Calculated properties

crystal & symmetry & case & method & remark & result \\
\hline
4H-silicon carbide & - & Sc substitutional on Si, 4H structure, k site of the Si sublattice, defect charge -1, phonon-carrier scattering excluded, isotropic average & PBEsol (partly with r²SCAN force constants) + T-matrix and Boltzmann transport & the same calculation in r2SCAN missed its lab check on dopants that give free carriers; the defect's scattering is probably a little low; from a small supercell, whose images affect the defect strongly & phonon thermal conductivity at 300 K and a defect density of 1 × 10¹⁷ cm⁻³ 424 W/(m K); lattice thermal conductivity κL (300 K, 1e18 defects/cm³) 410 W/(m K); lattice heat conductivity for 1 × 10¹⁹ defects per cubic centimeter at 300 K 339 W/(m K); lattice thermal conductivity at 300 K for a defect concentration of 1 × 10²⁰ cm⁻³ 201 W/(m K); phonon thermal conductivity at 300 K and a defect density of 1 × 10²¹ cm⁻³ 87.3 W/(m K) \\
cubic boron nitride (BN) & #216 & Sn substitutional on B, charge +1, defect conc. 1E20 cm-3, w/o free-carrier scattering & PBEsol (partly with r²SCAN force constants) + T-matrix and Boltzmann transport & the same calculation in r2SCAN missed its lab check on dopants that give free carriers; from a small supercell, whose images affect the defect strongly & LTC at 300 K with the defect modelled solely by its mass difference ΔM 336 W/(m K) \\
zinc-blende boron phosphide & - & Ge substitutional on B, charge state +1, free-carrier scattering neglected & r²SCAN + T-matrix and Boltzmann transport & this method missed its lab check on dopants that give free carriers & phonon thermal conductivity at 300 K and a defect density of 1 × 10¹⁷ cm⁻³ 468 W/(m K); lattice thermal conductivity κL (300 K, 1e18 defects/cm³) 438 W/(m K); lattice heat conductivity for 1 × 10¹⁹ defects per cubic centimeter at 300 K 332 W/(m K); lattice thermal conductivity at 300 K for a defect concentration of 1 × 10²⁰ cm⁻³ 169 W/(m K); phonon thermal conductivity at 300 K and a defect density of 1 × 10²¹ cm⁻³ 58.5 W/(m K) \\
c-indium oxide & - & W substitutional on In, In site with C2 symmetry, charge state +3, free-carrier scattering neglected & HSE06 (partly with r²SCAN force constants) + T-matrix and Boltzmann transport & the same calculation in r2SCAN missed its lab check on dopants that give free carriers; the defect's scattering is probably a little low & phonon thermal conductivity at 300 K and a defect density of 1 × 10¹⁷ cm⁻³ 12.8 W/(m K); lattice thermal conductivity κL (300 K, 1e18 defects/cm³) 12.7 W/(m K); lattice heat conductivity for 1 × 10¹⁹ defects per cubic centimeter at 300 K 12.3 W/(m K); lattice thermal conductivity at 300 K for a defect concentration of 1 × 10²⁰ cm⁻³ 10.0 W/(m K); phonon thermal conductivity at 300 K and a defect density of 1 × 10²¹ cm⁻³ 5.69 W/(m K) \\
gallium nitride (GaN) & - & Y substitutional on Ga, direction-averaged, at a neutral defect density of 1e20 cm^-3 & r²SCAN + T-matrix and Boltzmann transport & this method missed its lab check & lattice thermal conductivity κL at 300 K for a boundary mean free path of 20 nm 17.6 W/(m K); lattice thermal conductivity κL at 300 K for a boundary mean free path of 100 nm 40.7 W/(m K); lattice thermal conductivity κL at 300 K for a boundary mean free path of 1000 nm 75.6 W/(m K) \\
zinc-blende aluminum phosphide & - & Ti substitutional on Al, charge +1, defect conc. 1E20 cm-3, w/o free-carrier scattering & HSE06 (partly with r²SCAN force constants) + T-matrix and Boltzmann transport & the same calculation in r2SCAN missed its lab check on dopants that give free carriers; the defect's scattering is probably a little low & lattice thermal conductivity κL at 300 K for a boundary mean free path of 20 nm 11.1 W/(m K); lattice thermal conductivity κL at 300 K for a boundary mean free path of 100 nm 23.1 W/(m K); lattice thermal conductivity κL at 300 K for a boundary mean free path of 1000 nm 40.7 W/(m K) \\
C & Fd-3m & B on C's site, charge -1, no free-carrier scattering & PBEsol (partly with r²SCAN force constants) + T-matrix and Boltzmann transport & the same calculation in r2SCAN missed its lab check on dopants that give free carriers & phonon thermal conductivity at 300 K and a defect density of 1 × 10¹⁷ cm⁻³ 2310 W/(m K); lattice thermal conductivity κL (300 K, 1e18 defects/cm³) 2310 W/(m K); lattice heat conductivity for 1 × 10¹⁹ defects per cubic centimeter at 300 K 2280 W/(m K); lattice thermal conductivity at 300 K for a defect concentration of 1 × 10²⁰ cm⁻³ 2030 W/(m K); phonon thermal conductivity at 300 K and a defect density of 1 × 10²¹ cm⁻³ 1280 W/(m K) \\
aluminum nitride (AlN) & - & interstitial W atom, direction-averaged, at a neutral defect density of 1e20 cm^-3 & PBEsol (partly with r²SCAN force constants) + T-matrix and Boltzmann transport & the same calculation in r2SCAN missed its lab check; from a small supercell, whose images affect the defect strongly & lattice thermal conductivity κL at 300 K for a boundary mean free path of 20 nm 21.6 W/(m K); lattice thermal conductivity κL at 300 K for a boundary mean free path of 100 nm 36.1 W/(m K); lattice thermal conductivity κL at 300 K for a boundary mean free path of 1000 nm 49.9 W/(m K) \\
aluminum arsenide (AlAs) & - & C substitutional on Al, charge-neutral paramagnetic centers with 1 unpaired electron, N_def = 1×10^20 cm^-3 & r²SCAN + T-matrix and Boltzmann transport & this method missed its lab check; leaves out scattering by the defect's spin or reorientation; the change in the bonds probably reaches beyond the atoms calculated & lattice thermal conductivity κL at 300 K for a boundary mean free path of 20 nm 7.77 W/(m K); lattice thermal conductivity κL at 300 K for a boundary mean free path of 100 nm 18.3 W/(m K); lattice thermal conductivity κL at 300 K for a boundary mean free path of 1000 nm 36.0 W/(m K) \\
gallium arsenide (GaAs) & - & Mg substitutional on Ga, charge state -1, free-carrier scattering neglected & r²SCAN + T-matrix and Boltzmann transport & this method missed its lab check on dopants that give free carriers; the defect's scattering is probably a little low & phonon thermal conductivity at 300 K and a defect density of 1 × 10¹⁷ cm⁻³ 42.6 W/(m K); lattice thermal conductivity κL (300 K, 1e18 defects/cm³) 42.4 W/(m K); lattice heat conductivity for 1 × 10¹⁹ defects per cubic centimeter at 300 K 40.8 W/(m K); lattice thermal conductivity at 300 K for a defect concentration of 1 × 10²⁰ cm⁻³ 31.5 W/(m K); phonon thermal conductivity at 300 K and a defect density of 1 × 10²¹ cm⁻³ 14.8 W/(m K) \\
rhombohedral indium gallium zinc oxide (ZnInGaO4) & #160 & Sn substitutional on Ga, modeled as ordered, net charge +1 per defect, ignoring phonon scattering by free carriers, mean over all directions & HSE06 (partly with r²SCAN force constants) + T-matrix and Boltzmann transport & the same calculation in r2SCAN missed its lab check on dopants that give free carriers; the defect's scattering is probably a little low; the real, disordered material conducts heat much less well & phonon thermal conductivity at 300 K and a defect density of 1 × 10¹⁷ cm⁻³ 25.4 W/(m K); lattice thermal conductivity κL (300 K, 1e18 defects/cm³) 25.4 W/(m K); lattice heat conductivity for 1 × 10¹⁹ defects per cubic centimeter at 300 K 25.2 W/(m K); lattice thermal conductivity at 300 K for a defect concentration of 1 × 10²⁰ cm⁻³ 23.8 W/(m K); phonon thermal conductivity at 300 K and a defect density of 1 × 10²¹ cm⁻³ 17.7 W/(m K) \\
magnesium oxide (MgO) & - & Mn substitutional on Mg, net charge: +2, unpaired electrons: 3, free-carrier scattering omitted & PBEsol (partly with r²SCAN force constants) + T-matrix and Boltzmann transport & the same calculation in r2SCAN missed its lab check on dopants that give free carriers; the defect's scattering is probably a little low; leaves out scattering by the defect's spin or reorientation & phonon thermal conductivity at 300 K and a defect density of 1 × 10¹⁷ cm⁻³ 54.2 W/(m K); lattice thermal conductivity κL (300 K, 1e18 defects/cm³) 54.1 W/(m K); lattice heat conductivity for 1 × 10¹⁹ defects per cubic centimeter at 300 K 52.8 W/(m K); lattice thermal conductivity at 300 K for a defect concentration of 1 × 10²⁰ cm⁻³ 44.2 W/(m K); phonon thermal conductivity at 300 K and a defect density of 1 × 10²¹ cm⁻³ 25.1 W/(m K) \\
alpha-alumina & #167 & C substitutional on O, defects of charge -2 at 1×10²⁰ cm⁻³, no scattering by free electrons or holes, mean over crystal directions & PBEsol (partly with r²SCAN force constants) + T-matrix and Boltzmann transport & the same calculation in r2SCAN missed its lab check on dopants that give free carriers; the defect's scattering is probably a little low; the change in the bonds probably reaches beyond the atoms calculated & κL (300 K, defect IFC perturbation only) 31.4 W/(m K) \\
rutile tin dioxide & - & interstitial H atom, q = +1, without phonon-carrier scattering, orientational average & r²SCAN + T-matrix and Boltzmann transport & this method missed its lab check on dopants that give free carriers; the defect's scattering is probably a little low & phonon thermal conductivity at 300 K and a defect density of 1 × 10¹⁷ cm⁻³ 47.1 W/(m K); lattice thermal conductivity κL (300 K, 1e18 defects/cm³) 47.1 W/(m K); lattice heat conductivity for 1 × 10¹⁹ defects per cubic centimeter at 300 K 46.5 W/(m K); lattice thermal conductivity at 300 K for a defect concentration of 1 × 10²⁰ cm⁻³ 41.9 W/(m K); phonon thermal conductivity at 300 K and a defect density of 1 × 10²¹ cm⁻³ 25.8 W/(m K) \\
alpha-gallium oxide & #167 & H substitutional on O, defects of charge +1 at 1×10²⁰ cm⁻³, no scattering by free electrons or holes, mean over crystal directions & r²SCAN + T-matrix and Boltzmann transport & this method missed its lab check on dopants that give free carriers & LTC at 300 K with the defect modelled solely by its mass difference ΔM 16.3 W/(m K) \\
indium phosphide (InP) & - & Li substitutional on In, charge -2, defect conc. 1E20 cm-3, w/o free-carrier scattering & HSE06 (partly with r²SCAN force constants) + T-matrix and Boltzmann transport & the same calculation in r2SCAN missed its lab check on dopants that give free carriers; the defect's scattering is probably a little low; the change in the bonds probably reaches beyond the atoms calculated & κL (300 K, defect IFC perturbation only) 26.7 W/(m K) \\
zinc-blende Ge0.5Si0.5 & #216 & Zn substitutional on Si, ordered structure, -2 charge state, defect concentration 1×10²⁰ cm⁻³, electron-phonon scattering neglected & PBEsol (partly with r²SCAN force constants) + T-matrix and Boltzmann transport & the same calculation in r2SCAN missed its lab check on dopants that give free carriers; the real, disordered material conducts heat much less well & LTC at 300 K with the defect modelled solely by its mass difference ΔM 85.2 W/(m K); κL (300 K, defect IFC perturbation only) 64.2 W/(m K) \\
baddeleyite-type hafnium oxide & - & As substitutional on O, O_3c site, off-site As, defect charge -1, N_def = 1×10²⁰ cm⁻³, scattering by carriers omitted, directional average & r²SCAN + T-matrix and Boltzmann transport & this method missed its lab check on dopants that give free carriers; the defect's scattering is probably a little low; the host's anharmonic force constants fit less well than usual & κL (300 K, defect IFC perturbation only) 9.57 W/(m K) \\
β-Si3N4 & P63/m & vacancy on N's site, 6h N site, charge +1, no free-carrier scattering, 1e20 defects/cm³ & r²SCAN + T-matrix and Boltzmann transport & this method missed its lab check on dopants that give free carriers; the defect's scattering is probably a little low; this method makes the pure crystal's conductivity far too high; a lower structure may have been missed; this charge state may not be the stable one & κ_lat perpendicular to c at 300 K 70.2 W/(m K); phonon thermal conductivity parallel to the c-axis at T = 300 K 124 W/(m K) \\
rutile GeO2 & P42/mnm & Ga on Ge's site, charge -1, no free-carrier scattering, 1e20 defects/cm³, averaged over directions & PBEsol (partly with r²SCAN force constants) + T-matrix and Boltzmann transport & the same calculation in r2SCAN missed its lab check on dopants that give free carriers; the defect's scattering is probably a little low & lattice thermal conductivity κL at 300 K for a boundary mean free path of 20 nm 13.5 W/(m K); lattice thermal conductivity κL at 300 K for a boundary mean free path of 100 nm 24.1 W/(m K); lattice thermal conductivity κL at 300 K for a boundary mean free path of 1000 nm 36.1 W/(m K) \\
silicon (Si) & - & substitutional Co atom, charge +1, defect conc. 1E20 cm-3, w/o free-carrier scattering & HSE06 (partly with r²SCAN force constants) + T-matrix and Boltzmann transport & the same calculation in r2SCAN missed its lab check on dopants that give free carriers; from a small supercell, whose images affect the defect strongly & LTC at 300 K with the defect modelled solely by its mass difference ΔM 127 W/(m K); κL (300 K, defect IFC perturbation only) 114 W/(m K) \\